Simulation summary

Calculations on YPdSn in P-62m, hexagonal with r2SCAN yield a D(E) averaged from about 0.2 eV below to about 0.2 eV above EF of 0.336 states/eV per atom, a G_Hill of 46.94 GPa, a Hill-averaged Young's modulus of 122.2 GPa, an elastic tensor component C11 of 166.1 GPa, an elastic tensor component C12 of 61.57 GPa and an elastic tensor component C13 of 84.67 GPa. Calculations on KRb2InF4 in Pm, monoclinic with PBEsol yield an enthalpy of formation of -2.41 eV atom⁻¹. With PBEsol, we obtain for Zr2Cd in P6_3/mmc, hexagonal (in the Zr2In lattice) a D(E) averaged from about 0.2 eV below to about 0.2 eV above EF of 1.502 states/eV per atom, a Drude ħω_p (rms average over x, y and z) of 3.338 eV, a Drude plasma frequency for light polarized in the basal plane of 2.951 eV, a c-axis Drude plasma frequency of 4.000 eV, a ρ × λ (directional average) of 12.57 10⁻¹⁶ Ω m² and an ab-plane ρ × λ of 15.51 10⁻¹⁶ Ω m². With PBEsol, we obtain for SrIrZn2 in R3m, rhombohedral (ε_biax = -1.5% in the (0001) plane) a D(E) averaged from about 0.2 eV below to about 0.2 eV above EF of 0.458 states/eV per atom, a mean Fermi speed of 4.162 10⁵ m/s, an energy relative to the unstrained structure of 7.045 meV atom⁻¹ and an average in-plane stress (tensile positive) of -3.484 GPa.